Computed values

1. Pd5 V2 (001) surface in C2/c, no. 15, 10.4 Å film: HSE06 (remark: doubtful: it includes the strain energy of another functional's geometry) surface energy 1.6 J/m²
2. Ge1 Ni3 Si2 Ti3 (10-10) surface in P-62m, no. 189, 15.8 Å film: r2SCAN surface energy 2.8 J/m²
3. Mn1 Se4 Si1 Tl2 (100) surface in I-42m, no. 121, 4.0 Å film: r2SCAN (remark: not the ground state) surface energy 0.3 J/m²
4. B19 MoPt (110) surface, 4.6 Å film: HSE06 (remark: doubtful: it includes the strain energy of another functional's geometry) surface energy 2.8 J/m²
5. Cd3 S2 Se2 Zn1 (010) surface in Amm2, no. 38, 5.3 Å film: PBEsol surface energy 0.5 J/m²
6. Au1 In2 (311) surface in Fm-3m, no. 225, 7.9 Å film: HSE06 (remark: doubtful: it includes the strain energy of another functional's geometry) surface energy 0.8 J/m²
7. Co2 Pd1 Si2 (100) surface in P4/mbm, no. 127, 13.2 Å film: PET-OMat-S (machine-learned potential) surface energy 2.0 J/m²
8. Cr1 Mo1 (010) surface in Cmmm, no. 65, 10.7 Å film: PET-OMat-S (machine-learned potential) surface energy 2.7 J/m²
9. Rh1 Y2 Zn6 (11-20) surface in P-3m1, no. 164, 5.6 Å film: PBEsol surface energy 1.4 J/m²
10. Li4SrAs2 in R-3m, (11-20) surface, 4.4 Å film: mBEEF (remark: doubtful: it includes the strain energy of another functional's geometry) surface energy 0.6 J/m²
11. TaVB3 in Cmcm, (001) surface, 6.1 Å film: PBEsol surface energy 3.6 J/m²
12. Ca1 H1 Sb1 Zn1 (11-20) surface in R-3m, no. 166, 6.5 Å film: HSE06 surface energy 0.5 J/m²
13. Pb3S2Se in C2/c, (010) surface, 12.7 Å film: r2SCAN surface energy 0.3 J/m²
14. Al1 Mo1 Ta1 Ti1 (110) surface in P4mm, no. 99, 11.5 Å film: GAM (remark: doubtful: it includes the strain energy of another functional's geometry) surface energy 2.8 J/m²
15. Sc2In3GaN6 in C2/m, (100) surface, 9.6 Å film: r2SCAN+SOC (remark: doubtful: it includes the strain energy of another functional's geometry) surface energy 2.0 J/m²
16. Ba1 Ca1 Pt1 (100) surface in P4/nmm, no. 129, 9.4 Å film: HSE06 (remark: doubtful: it includes the strain energy of another functional's geometry) surface energy 0.4 J/m²
17. Ge1 O6 Pb1 Te1 (11-20) surface in P312, no. 149, 7.7 Å film: LDA (remark: doubtful: it includes the strain energy of another functional's geometry) surface energy 1.4 J/m²
18. CsSrBiBr6 in P312, (11-20) surface, 15.3 Å film: PBEsol surface energy 0.1 J/m²
19. Ag1 Ti2 Zr3 (101) surface in P4/mmm, no. 123, 11.9 Å film: EAM (force field) surface energy 1.5 J/m²
20. Cu3 Ni1 Pt1 (010) surface in Imm2, no. 44, 7.0 Å film: LDA (remark: doubtful: it includes the strain energy of another functional's geometry) surface energy 2.2 J/m²
21. Cd3 Hg1 S3 Se1 (010) surface in Cm, no. 8, 8.4 Å film: MACE-MPA-0 (machine-learned potential) surface energy 0.2 J/m²
22. K2 Pd3 Se4 (110) surface in Fmmm, no. 69, 10.9 Å film: r2SCAN surface energy 0.8 J/m²
23. Ba2BiSbO6 in C2/m, (010) surface, 6.0 Å film: PBEsol surface energy 0.7 J/m²
24. Ba1 Ge1 Li2 O4 (100) surface in I-42m, no. 121, 5.4 Å film: r2SCAN surface energy 0.8 J/m²
25. Al1 Ga1 Se4 Sr1 (100) surface in P4/nbm, no. 125, 15.3 Å film: r2SCAN+D3(BJ)-ATM surface energy 0.4 J/m²
26. Ag1 Sc6 Te2 (10-10) surface in P-62m, no. 189, 6.7 Å film: rev-vdW-DF2 (remark: doubtful: it includes the strain energy of another functional's geometry) surface energy 1.1 J/m²
27. Ti3Pd3Ge2Si in P-62m, (10-10) surface, 22.6 Å film: HSEsol (remark: doubtful: it includes the strain energy of another functional's geometry) surface energy 2.3 J/m²
28. MnAlGe in Pnma, (100) surface, 12.4 Å film: mBEEF (remark: doubtful: it includes the strain energy of another functional's geometry) surface energy 1.9 J/m²
29. chalcopyrite CdSnSb2 (110) surface, 4.6 Å film: PBEsol surface energy 0.4 J/m²
30. Cd1 Sn4 Te5 (110) surface in I4, no. 79, 7.0 Å film: PBEsol surface energy 0.3 J/m²
31. Ga5 Ge1 (010) surface in Cmmm, no. 65, 11.9 Å film: vdW-DF3-opt2 (remark: doubtful: it includes the strain energy of another functional's geometry) surface energy 0.6 J/m²
32. Ba1 O3 Sr2 (100) surface in Immm, no. 71, 3.7 Å film: r2SCAN surface energy 0.8 J/m²